Relaxed structures from a DFT study of these cases:
- (cyclopentadienyl)indium adsorbed on a full inhibitor layer of aniline (bound by aniline → C6H6N* + ½ H2; 4.5 per nm²) on bare TiN(100)
- the reaction [C6H6N]* + InCp → C5H5* + [C6H6N]In (InCp = (cyclopentadienyl)indium) at a full inhibitor layer of aniline (bound by aniline → C6H6N* + ½ H2; 4.5 per nm²) on bare TiN(100)
- (cyclopentadienyl)indium adsorbed on a full inhibitor layer of aniline (bound by aniline → C6H6N* + ½ H2; 4.5 per nm²), less one molecule per cell, on bare TiN(100)
- the reaction [C6H5N]H* + InCp → [C6H5N]In* + CpH (InCp = (cyclopentadienyl)indium) at a full inhibitor layer of aniline (bound by aniline → C6H6N* + ½ H2; 4.5 per nm²), less one molecule per cell, on bare TiN(100)

They can include metastable forms and reference structures, such as a clean host or a free molecule. Learned potentials proposed many of the starting structures, and made any amorphous part.

A slab (C53H53InN88Ti80), relaxed in r2SCAN+rVV10 with the first 80 atoms held:
275
Lattice="13.3585 0 0 0 13.3585 0 0 0 30" pbc="T T F"
N 0 0 6
N 6.679 0 6
Ti 4.676 0.668 6
Ti 11.355 0.668 6
N 2.672 1.336 6
N 9.351 1.336 6
Ti 0.668 2.004 6
Ti 7.347 2.004 6
N 5.343 2.672 6
N 12.023 2.672 6
Ti 3.34 3.34 6
Ti 10.019 3.34 6
N 1.336 4.008 6
N 8.015 4.008 6
Ti 6.011 4.676 6
Ti 12.691 4.676 6
N 4.008 5.343 6
N 10.687 5.343 6
Ti 2.004 6.011 6
Ti 8.683 6.011 6
N 0 6.679 6
N 6.679 6.679 6
Ti 4.676 7.347 6
Ti 11.355 7.347 6
N 2.672 8.015 6
N 9.351 8.015 6
Ti 0.668 8.683 6
Ti 7.347 8.683 6
N 5.343 9.351 6
N 12.023 9.351 6
Ti 3.34 10.019 6
Ti 10.019 10.019 6
N 1.336 10.687 6
N 8.015 10.687 6
Ti 6.011 11.355 6
Ti 12.691 11.355 6
N 4.008 12.023 6
N 10.687 12.023 6
Ti 2.004 12.691 6
Ti 8.683 12.691 6
Ti 0 0 8.112
Ti 6.679 0 8.112
N 4.676 0.668 8.112
N 11.355 0.668 8.112
Ti 2.672 1.336 8.112
Ti 9.351 1.336 8.112
N 0.668 2.004 8.112
N 7.347 2.004 8.112
Ti 5.343 2.672 8.112
Ti 12.023 2.672 8.112
N 3.34 3.34 8.112
N 10.019 3.34 8.112
Ti 1.336 4.008 8.112
Ti 8.015 4.008 8.112
N 6.011 4.676 8.112
N 12.691 4.676 8.112
Ti 4.008 5.343 8.112
Ti 10.687 5.343 8.112
N 2.004 6.011 8.112
N 8.683 6.011 8.112
Ti 0 6.679 8.112
Ti 6.679 6.679 8.112
N 4.676 7.347 8.112
N 11.355 7.347 8.112
Ti 2.672 8.015 8.112
Ti 9.351 8.015 8.112
N 0.668 8.683 8.112
N 7.347 8.683 8.112
Ti 5.343 9.351 8.112
Ti 12.023 9.351 8.112
N 3.34 10.019 8.112
N 10.019 10.019 8.112
Ti 1.336 10.687 8.112
Ti 8.015 10.687 8.112
N 6.011 11.355 8.112
N 12.691 11.355 8.112
Ti 4.008 12.023 8.112
Ti 10.687 12.023 8.112
N 2.004 12.691 8.112
N 8.683 12.691 8.112
Ti 4.7 0.65 10.222
Ti 11.378 0.65 10.222
N 2.678 1.329 10.237
N 9.357 1.329 10.237
Ti 0.67 2.003 10.23
Ti 7.349 2.003 10.231
N 5.338 2.678 10.242
N 12.017 2.678 10.242
Ti 3.312 3.355 10.222
Ti 9.99 3.355 10.222
Ti 6.056 4.687 10.231
Ti 12.735 4.688 10.231
N 4.007 5.343 10.249
N 10.686 5.343 10.249
Ti 1.961 6.003 10.222
Ti 8.64 6.003 10.222
Ti 4.7 7.329 10.222
Ti 11.378 7.33 10.222
N 2.678 8.008 10.238
N 9.357 8.008 10.238
Ti 0.67 8.682 10.231
Ti 7.349 8.682 10.231
N 5.338 9.357 10.242
N 12.017 9.358 10.242
Ti 3.312 10.034 10.222
Ti 9.991 10.034 10.223
Ti 6.056 11.366 10.231
Ti 12.735 11.367 10.231
N 4.008 12.022 10.249
N 10.687 12.022 10.249
Ti 1.961 12.682 10.222
Ti 8.64 12.682 10.222
N 6.677 0.007 10.258
N 13.356 0.007 10.258
N 1.338 4.001 10.255
N 8.017 4.001 10.255
N 6.677 6.686 10.259
N 13.356 6.686 10.258
N 1.338 10.68 10.255
N 8.017 10.68 10.255
Ti 2.664 1.341 12.223
Ti 9.342 1.34 12.225
Ti 5.351 2.663 12.223
Ti 12.03 2.663 12.223
Ti 4.001 5.345 12.238
Ti 10.681 5.345 12.238
Ti 2.664 8.02 12.224
Ti 9.343 8.02 12.224
Ti 5.351 9.343 12.223
Ti 12.03 9.343 12.223
Ti 4.002 12.024 12.239
Ti 10.681 12.024 12.239
N 4.646 0.668 12.328
N 11.325 0.668 12.326
N 0.671 2.006 12.333
N 7.35 2.006 12.332
N 3.361 3.331 12.337
N 10.04 3.331 12.335
N 6.005 4.678 12.343
N 12.684 4.679 12.342
N 2.015 6.016 12.326
N 8.694 6.016 12.327
N 4.646 7.347 12.328
N 11.325 7.348 12.328
N 0.671 8.685 12.333
N 7.35 8.685 12.335
N 3.361 10.01 12.336
N 10.04 10.01 12.337
N 6.005 11.357 12.342
N 12.685 11.358 12.341
N 2.016 12.695 12.326
N 8.694 12.695 12.326
Ti 1.369 4.002 12.535
Ti 8.049 4.002 12.541
Ti 6.651 6.67 12.525
Ti 13.329 6.671 12.523
Ti 1.37 10.681 12.536
Ti 8.049 10.681 12.539
Ti 6.651 13.348 12.521
Ti 13.331 13.35 12.521
H 2.835 1.751 14.444
H 9.557 1.758 14.417
H 2.861 8.434 14.442
N 6.585 0.172 14.49
N 13.264 0.18 14.487
N 8.118 4.036 14.502
N 1.433 4.052 14.498
N 6.585 6.852 14.494
N 13.261 6.855 14.492
H 9.518 8.434 14.451
N 1.438 10.724 14.499
N 8.115 10.732 14.503
H 5.158 4.582 14.611
H 11.832 4.587 14.608
H 5.182 11.248 14.621
H 11.867 11.253 14.597
H 0.452 0.991 14.772
H 7.141 0.978 14.773
H 1.051 4.942 14.814
H 7.733 4.92 14.83
H 0.46 7.66 14.777
H 7.139 7.658 14.778
H 1.053 11.612 14.818
H 7.733 11.624 14.816
C 2.445 2.037 15.419
C 9.15 2.017 15.393
C 2.467 8.716 15.417
C 9.134 8.723 15.428
C 5.213 5.129 15.547
C 11.883 5.137 15.543
C 5.211 11.814 15.547
C 11.907 11.803 15.532
C 8.448 3.227 15.558
C 1.755 3.257 15.565
C 5.942 6.335 15.596
C 12.613 6.342 15.593
C 1.767 9.93 15.564
C 8.442 9.942 15.572
C 5.924 13.029 15.588
C 12.618 13.018 15.585
H 3.262 0.288 16.34
H 9.981 0.26 16.288
H 3.309 6.978 16.339
H 9.969 6.984 16.353
C 2.744 1.226 16.503
C 9.454 1.19 16.464
C 2.779 7.909 16.501
C 9.446 7.918 16.513
H 4.162 3.623 16.641
H 10.833 3.631 16.638
H 10.874 10.282 16.624
C 4.675 4.574 16.7
C 11.344 4.582 16.696
H 4.161 10.314 16.651
C 11.371 11.242 16.683
C 4.658 11.274 16.7
C 6.001 0.341 16.826
C 12.706 0.312 16.832
C 6.051 6.98 16.846
C 12.719 6.989 16.841
H 6.521 1.291 16.875
H 13.217 1.266 16.888
C 1.414 3.639 16.882
C 8.105 3.586 16.881
H 6.581 7.924 16.902
H 13.25 7.932 16.898
C 1.424 10.308 16.882
C 8.107 10.329 16.89
H 7.586 4.524 17.049
H 0.902 4.583 17.036
H 0.905 11.248 17.037
H 7.597 11.274 17.045
C 2.391 1.62 17.788
C 9.097 1.558 17.756
C 2.426 8.3 17.787
C 9.097 8.316 17.799
C 8.434 2.769 17.949
C 4.815 5.211 17.928
C 11.481 5.221 17.924
C 4.761 11.939 17.918
C 11.491 11.886 17.909
C 1.735 2.838 17.964
C 5.502 6.422 17.987
C 12.168 6.432 17.982
C 1.756 9.511 17.963
C 8.435 9.531 17.972
C 12.154 13.109 17.97
C 5.428 13.161 17.963
H 9.331 0.912 18.594
H 2.625 0.984 18.633
H 2.671 7.669 18.632
H 9.338 7.685 18.645
H 4.393 4.766 18.821
H 11.058 4.775 18.816
H 11.064 11.443 18.799
H 4.32 11.51 18.809
H 12.232 0.282 18.913
H 5.504 0.351 18.896
H 5.61 6.944 18.931
H 12.275 6.955 18.926
H 8.157 3.076 18.952
H 1.457 3.167 18.959
H 1.478 9.838 18.959
H 8.157 9.861 18.967
H 7.061 12.02 20.093
C 7.848 12.611 20.538
H 9.57 11.2 20.581
H 6.87 1.234 20.845
C 9.174 12.183 20.786
C 7.748 0.61 20.93
C 9.896 13.276 21.324
C 9.014 1.022 21.414
H 10.941 13.274 21.599
H 9.268 2.01 21.767
In 8.129 12.625 23.133

A slab (C53H53InN88Ti80), relaxed in r2SCAN+rVV10 with the first 80 atoms held:
275
Lattice="13.3585 0 0 0 13.3585 0 0 0 30" pbc="T T F"
N 0 0 6
N 6.679 0 6
Ti 4.676 0.668 6
Ti 11.355 0.668 6
N 2.672 1.336 6
N 9.351 1.336 6
Ti 0.668 2.004 6
Ti 7.347 2.004 6
N 5.343 2.672 6
N 12.023 2.672 6
Ti 3.34 3.34 6
Ti 10.019 3.34 6
N 1.336 4.008 6
N 8.015 4.008 6
Ti 6.011 4.676 6
Ti 12.691 4.676 6
N 4.008 5.343 6
N 10.687 5.343 6
Ti 2.004 6.011 6
Ti 8.683 6.011 6
N 0 6.679 6
N 6.679 6.679 6
Ti 4.676 7.347 6
Ti 11.355 7.347 6
N 2.672 8.015 6
N 9.351 8.015 6
Ti 0.668 8.683 6
Ti 7.347 8.683 6
N 5.343 9.351 6
N 12.023 9.351 6
Ti 3.34 10.019 6
Ti 10.019 10.019 6
N 1.336 10.687 6
N 8.015 10.687 6
Ti 6.011 11.355 6
Ti 12.691 11.355 6
N 4.008 12.023 6
N 10.687 12.023 6
Ti 2.004 12.691 6
Ti 8.683 12.691 6
Ti 0 0 8.112
Ti 6.679 0 8.112
N 4.676 0.668 8.112
N 11.355 0.668 8.112
Ti 2.672 1.336 8.112
Ti 9.351 1.336 8.112
N 0.668 2.004 8.112
N 7.347 2.004 8.112
Ti 5.343 2.672 8.112
Ti 12.023 2.672 8.112
N 3.34 3.34 8.112
N 10.019 3.34 8.112
Ti 1.336 4.008 8.112
Ti 8.015 4.008 8.112
N 6.011 4.676 8.112
N 12.691 4.676 8.112
Ti 4.008 5.343 8.112
Ti 10.687 5.343 8.112
N 2.004 6.011 8.112
N 8.683 6.011 8.112
Ti 0 6.679 8.112
Ti 6.679 6.679 8.112
N 4.676 7.347 8.112
N 11.355 7.347 8.112
Ti 2.672 8.015 8.112
Ti 9.351 8.015 8.112
N 0.668 8.683 8.112
N 7.347 8.683 8.112
Ti 5.343 9.351 8.112
Ti 12.023 9.351 8.112
N 3.34 10.019 8.112
N 10.019 10.019 8.112
Ti 1.336 10.687 8.112
Ti 8.015 10.687 8.112
N 6.011 11.355 8.112
N 12.691 11.355 8.112
Ti 4.008 12.023 8.112
Ti 10.687 12.023 8.112
N 2.004 12.691 8.112
N 8.683 12.691 8.112
Ti 4.701 0.651 10.224
Ti 11.38 0.652 10.222
N 2.678 1.329 10.239
N 9.358 1.33 10.239
Ti 0.67 2.003 10.233
Ti 7.349 2.003 10.232
N 5.338 2.678 10.242
N 12.017 2.678 10.243
Ti 3.311 3.355 10.224
Ti 9.99 3.355 10.224
Ti 6.056 4.687 10.23
Ti 12.735 4.687 10.231
N 4.007 5.343 10.25
Ti 1.961 6.004 10.222
Ti 8.64 6.005 10.223
Ti 4.7 7.331 10.222
Ti 11.379 7.331 10.223
N 2.678 8.009 10.239
N 9.357 8.009 10.239
Ti 0.67 8.682 10.232
Ti 7.35 8.682 10.233
N 5.338 9.358 10.242
N 12.017 9.358 10.242
Ti 3.311 10.034 10.225
Ti 9.99 10.034 10.224
Ti 6.056 11.366 10.231
Ti 12.736 11.366 10.23
N 10.687 12.023 10.25
Ti 1.961 12.684 10.223
Ti 8.64 12.683 10.223
N 6.678 0.006 10.26
N 13.357 0.006 10.259
N 1.338 4.001 10.255
N 8.017 4.002 10.255
N 10.687 5.343 10.25
N 6.677 6.685 10.259
N 13.356 6.686 10.259
N 1.338 10.681 10.255
N 8.017 10.681 10.255
N 4.008 12.023 10.25
Ti 2.663 1.342 12.226
Ti 9.343 1.342 12.225
Ti 5.353 2.662 12.224
Ti 12.032 2.663 12.225
Ti 4.002 5.345 12.239
Ti 10.681 5.346 12.24
Ti 2.663 8.021 12.225
Ti 9.341 8.021 12.227
Ti 5.353 9.342 12.225
Ti 12.032 9.343 12.224
Ti 4.002 12.025 12.24
Ti 10.682 12.025 12.239
N 4.647 0.669 12.329
N 11.325 0.67 12.326
N 0.671 2.006 12.331
N 7.351 2.005 12.33
N 3.361 3.331 12.335
N 10.04 3.332 12.337
N 6.005 4.678 12.339
N 12.685 4.679 12.341
N 2.015 6.016 12.324
N 8.694 6.016 12.324
N 4.645 7.349 12.326
N 11.325 7.349 12.327
N 0.671 8.685 12.33
N 7.35 8.684 12.331
N 3.361 10.011 12.337
N 10.041 10.011 12.334
N 6.006 11.358 12.342
N 12.685 11.358 12.341
N 2.015 12.695 12.325
N 8.695 12.695 12.326
Ti 1.37 4.003 12.535
Ti 8.048 4.002 12.534
Ti 6.649 6.668 12.517
Ti 13.33 6.669 12.518
Ti 1.369 10.682 12.536
Ti 8.05 10.682 12.532
Ti 6.652 13.347 12.52
Ti 13.329 13.347 12.521
H 2.878 1.759 14.436
H 9.525 1.755 14.449
H 2.868 8.437 14.445
H 9.614 8.465 14.42
N 6.599 0.177 14.492
N 13.261 0.172 14.489
N 1.436 4.04 14.499
N 8.102 4.044 14.496
N 6.578 6.847 14.486
N 13.268 6.859 14.486
N 1.428 10.717 14.5
N 8.113 10.707 14.498
H 5.128 4.584 14.607
H 11.825 4.596 14.611
H 5.138 11.287 14.609
H 11.786 11.284 14.604
H 0.469 0.969 14.775
H 7.165 0.975 14.775
H 1.041 4.921 14.823
H 7.705 4.929 14.809
H 7.142 7.646 14.772
H 0.469 7.662 14.768
H 1.027 11.598 14.819
H 7.709 11.581 14.831
C 2.478 2.034 15.411
C 9.156 2.056 15.428
C 2.473 8.718 15.42
C 9.177 8.703 15.389
C 5.198 5.131 15.543
C 11.898 5.141 15.548
C 5.207 11.832 15.546
C 11.868 11.824 15.543
C 1.769 3.243 15.562
C 8.448 3.266 15.568
C 5.934 6.332 15.589
C 12.634 6.341 15.593
C 1.762 9.926 15.566
C 8.443 9.896 15.551
C 5.958 13.024 15.597
C 12.619 13.015 15.593
H 3.332 0.301 16.33
H 3.33 6.989 16.346
H 10.043 6.965 16.288
H 10.048 0.354 16.368
C 2.797 1.228 16.495
C 9.508 1.28 16.523
C 2.795 7.917 16.507
C 9.488 7.878 16.461
H 4.153 3.628 16.647
H 4.129 10.344 16.639
H 10.809 10.327 16.643
H 10.852 3.638 16.651
C 4.669 4.577 16.702
C 11.369 4.586 16.706
C 4.658 11.285 16.698
C 11.338 11.269 16.701
C 6.085 0.303 16.849
C 12.754 0.291 16.845
C 6.055 6.975 16.838
C 12.76 6.983 16.842
H 6.638 1.234 16.908
H 13.3 1.226 16.9
C 1.427 3.616 16.881
C 8.121 3.663 16.884
H 6.59 7.915 16.888
H 13.298 7.922 16.894
C 8.068 10.235 16.871
C 1.419 10.305 16.884
H 0.902 4.553 17.038
H 7.589 4.597 17.03
H 0.892 11.241 17.037
H 7.514 11.153 17.035
C 9.103 8.231 17.749
C 2.443 1.615 17.782
C 9.188 1.699 17.809
C 2.445 8.311 17.793
C 4.824 5.21 17.931
C 11.526 5.219 17.934
C 8.4 9.421 17.94
C 4.804 11.921 17.927
C 11.506 11.893 17.932
C 1.765 2.82 17.961
C 8.493 2.896 17.974
C 5.516 6.419 17.984
C 12.221 6.426 17.988
C 1.763 9.516 17.967
C 5.518 13.116 17.987
C 12.212 13.094 17.99
H 2.694 0.984 18.626
H 9.346 7.586 18.584
H 2.7 7.686 18.64
H 9.483 1.104 18.664
H 4.411 4.764 18.827
H 11.114 4.772 18.831
H 4.364 11.488 18.817
H 11.092 11.453 18.831
H 12.34 0.247 18.938
H 5.634 0.276 18.933
H 5.639 6.939 18.929
H 12.346 6.944 18.933
H 8.091 9.715 18.937
H 1.486 3.144 18.958
H 8.239 3.243 18.971
H 1.486 9.844 18.963
H 8.494 12.259 19.067
C 8.524 12.343 20.144
H 7.536 0.948 20.511
H 9.596 10.489 20.769
C 8.016 0.064 20.908
C 9.103 11.412 21.042
In 6.533 11.364 21.486
C 8.281 13.158 22.274
C 8.952 11.916 22.357
H 8.031 0.443 23.105
H 9.304 11.443 23.262

A slab (C53H53InN88Ti80), relaxed in r2SCAN+rVV10 with the first 80 atoms held:
275
Lattice="13.3585 0 0 0 13.3585 0 0 0 30" pbc="T T F"
N 0 0 6
N 6.679 0 6
Ti 4.676 0.668 6
Ti 11.355 0.668 6
N 2.672 1.336 6
N 9.351 1.336 6
Ti 0.668 2.004 6
Ti 7.347 2.004 6
N 5.343 2.672 6
N 12.023 2.672 6
Ti 3.34 3.34 6
Ti 10.019 3.34 6
N 1.336 4.008 6
N 8.015 4.008 6
Ti 6.011 4.676 6
Ti 12.691 4.676 6
N 4.008 5.343 6
N 10.687 5.343 6
Ti 2.004 6.011 6
Ti 8.683 6.011 6
N 0 6.679 6
N 6.679 6.679 6
Ti 4.676 7.347 6
Ti 11.355 7.347 6
N 2.672 8.015 6
N 9.351 8.015 6
Ti 0.668 8.683 6
Ti 7.347 8.683 6
N 5.343 9.351 6
N 12.023 9.351 6
Ti 3.34 10.019 6
Ti 10.019 10.019 6
N 1.336 10.687 6
N 8.015 10.687 6
Ti 6.011 11.355 6
Ti 12.691 11.355 6
N 4.008 12.023 6
N 10.687 12.023 6
Ti 2.004 12.691 6
Ti 8.683 12.691 6
Ti 0 0 8.112
Ti 6.679 0 8.112
N 4.676 0.668 8.112
N 11.355 0.668 8.112
Ti 2.672 1.336 8.112
Ti 9.351 1.336 8.112
N 0.668 2.004 8.112
N 7.347 2.004 8.112
Ti 5.343 2.672 8.112
Ti 12.023 2.672 8.112
N 3.34 3.34 8.112
N 10.019 3.34 8.112
Ti 1.336 4.008 8.112
Ti 8.015 4.008 8.112
N 6.011 4.676 8.112
N 12.691 4.676 8.112
Ti 4.008 5.343 8.112
Ti 10.687 5.343 8.112
N 2.004 6.011 8.112
N 8.683 6.011 8.112
Ti 0 6.679 8.112
Ti 6.679 6.679 8.112
N 4.676 7.347 8.112
N 11.355 7.347 8.112
Ti 2.672 8.015 8.112
Ti 9.351 8.015 8.112
N 0.668 8.683 8.112
N 7.347 8.683 8.112
Ti 5.343 9.351 8.112
Ti 12.023 9.351 8.112
N 3.34 10.019 8.112
N 10.019 10.019 8.112
Ti 1.336 10.687 8.112
Ti 8.015 10.687 8.112
N 6.011 11.355 8.112
N 12.691 11.355 8.112
Ti 4.008 12.023 8.112
Ti 10.687 12.023 8.112
N 2.004 12.691 8.112
N 8.683 12.691 8.112
Ti 4.705 0.645 10.213
Ti 11.383 0.652 10.216
N 2.681 1.329 10.235
N 9.359 1.325 10.233
Ti 0.673 2.007 10.229
Ti 7.354 2 10.216
N 5.342 2.677 10.239
N 12.02 2.676 10.235
Ti 3.319 3.355 10.212
Ti 9.992 3.351 10.214
Ti 6.057 4.69 10.226
Ti 12.733 4.685 10.228
N 4.008 5.345 10.246
N 10.686 5.348 10.247
Ti 1.959 6.013 10.229
Ti 8.638 6.01 10.222
Ti 4.7 7.331 10.231
Ti 11.381 7.349 10.242
N 2.673 8.009 10.244
N 9.355 8.013 10.244
Ti 0.66 8.684 10.244
Ti 7.345 8.686 10.247
N 5.336 9.356 10.246
N 12.018 9.357 10.236
Ti 3.31 10.028 10.228
Ti 10.004 10.033 10.231
Ti 6.048 11.36 10.229
Ti 12.732 11.356 10.231
N 4.005 12.02 10.248
N 10.687 12.024 10.245
Ti 1.961 12.683 10.222
Ti 8.639 12.679 10.224
N 0.001 0.006 10.259
N 6.679 0.002 10.258
N 1.342 4.004 10.251
N 8.019 4.002 10.25
N 6.676 6.687 10.263
N 13.353 6.686 10.271
N 1.338 10.681 10.259
N 8.015 10.681 10.261
Ti 2.678 1.344 12.218
Ti 9.348 1.339 12.222
Ti 5.353 2.663 12.22
Ti 12.038 2.669 12.217
Ti 4.001 5.346 12.234
Ti 10.673 5.336 12.229
Ti 2.648 8.018 12.245
Ti 9.333 8.029 12.23
Ti 5.346 9.34 12.233
Ti 4.003 12.031 12.244
Ti 10.683 12.028 12.229
N 4.643 0.666 12.309
N 11.333 0.67 12.32
N 0.679 2.018 12.337
N 7.359 2.003 12.293
N 3.376 3.318 12.31
N 10.046 3.33 12.318
N 6.008 4.668 12.335
N 12.683 4.666 12.33
N 2.007 6.025 12.328
N 8.694 6.012 12.324
N 4.651 7.346 12.346
N 0.669 8.675 12.346
Ti 12.046 9.37 12.28
N 3.359 10.018 12.332
N 10.024 10.026 12.331
N 5.99 11.358 12.341
N 12.691 11.369 12.343
N 2.016 12.7 12.331
N 8.698 12.702 12.331
N 11.324 7.335 12.354
N 7.346 8.686 12.378
Ti 6.64 0.022 12.528
Ti 13.336 0 12.51
Ti 1.393 4.004 12.499
Ti 8.055 3.982 12.514
Ti 13.321 6.629 12.485
Ti 1.372 10.689 12.519
Ti 8.009 10.704 12.55
Ti 6.645 6.638 12.561
H 9.785 1.687 14.349
H 3.153 8.596 14.32
N 1.666 4.213 14.436
H 11.663 11.461 14.448
N 13.27 0.222 14.495
N 6.489 0.388 14.455
H 2.407 1.632 14.488
N 8.164 3.892 14.464
H 12.115 4.165 14.529
N 6.61 6.623 14.528
N 1.424 10.65 14.502
N 8.07 10.948 14.504
H 5.022 4.437 14.557
N 13.162 6.664 14.62
H 4.755 11.69 14.598
H 7.138 1.12 14.735
H 1.455 5.171 14.698
H 8.701 11.725 14.692
H 0.483 1.004 14.806
H 7.716 4.726 14.838
H 9.484 5.974 14.829
H 6.118 9.132 14.808
H 7.251 7.343 14.861
In 11.603 8.484 14.925
H 0.934 11.45 14.895
H 0.552 7.276 14.957
H 8.956 8.652 15.028
C 2.566 8.628 15.237
C 9.303 1.9 15.303
C 11.761 11.929 15.422
C 5.702 0.04 15.525
C 2.293 2.11 15.459
C 8.554 3.076 15.49
C 1.943 3.465 15.541
C 12.244 4.548 15.533
C 5.279 4.832 15.535
C 1.718 9.736 15.469
C 4.81 12.314 15.49
C 6.097 5.974 15.635
C 12.618 13.034 15.568
C 12.764 5.837 15.705
C 9.556 6.584 15.719
C 6.423 9.638 15.721
C 7.421 10.62 15.67
C 9.454 8.022 15.768
H 3.542 6.888 16.024
H 10.16 0.159 16.175
C 2.872 7.716 16.241
C 9.593 1.056 16.365
H 10.453 10.531 16.358
H 2.713 0.298 16.479
H 11.594 2.736 16.459
C 11.133 11.356 16.516
C 2.48 1.344 16.592
H 4.337 3.217 16.561
C 11.968 3.739 16.624
H 3.547 11.004 16.607
C 4.171 11.886 16.644
C 5.831 0.735 16.744
C 4.886 4.14 16.67
H 6.485 1.596 16.779
C 8.191 3.386 16.817
C 1.873 4.025 16.83
C 1.21 9.878 16.785
H 8.464 12.091 16.842
C 12.792 0.179 16.877
H 1.658 5.081 16.921
C 6.468 6.393 16.929
H 5.052 8.55 16.938
C 5.834 9.293 16.925
C 7.75 11.277 16.872
H 0.062 1.048 17.025
H 7.65 4.301 16.997
C 9.727 6.128 17.012
C 12.881 6.313 17.019
H 7.154 7.221 17.035
H 0.572 10.728 17.006
H 13.238 7.324 17.182
C 9.518 8.388 17.164
H 9.898 5.107 17.296
C 2.381 7.892 17.528
H 9.371 9.377 17.564
C 9.204 1.371 17.659
C 1.562 8.992 17.789
C 11.346 11.835 17.802
C 5.188 0.305 17.886
C 2.342 1.901 17.858
C 8.523 2.565 17.876
C 12.163 4.2 17.921
C 5.211 4.603 17.94
C 9.704 7.231 17.895
C 4.367 12.54 17.853
C 2.041 3.255 17.962
C 12.185 12.937 17.965
C 12.59 5.506 18.11
C 5.999 5.743 18.058
C 6.228 9.889 18.115
C 7.175 10.907 18.072
H 2.64 7.189 18.311
H 9.444 0.703 18.476
H 10.855 11.369 18.649
H 2.473 1.285 18.738
H 5.337 0.85 18.813
H 11.953 3.554 18.766
H 4.876 4.062 18.817
H 1.171 9.151 18.788
H 3.884 12.175 18.752
H 8.221 2.853 18.878
H 1.944 3.722 18.936
H 6.301 6.108 19.034
H 9.818 7.176 18.97
H 7.455 11.435 18.977
H 12.355 13.35 18.954
H 12.702 5.911 19.109
H 5.766 9.599 19.05
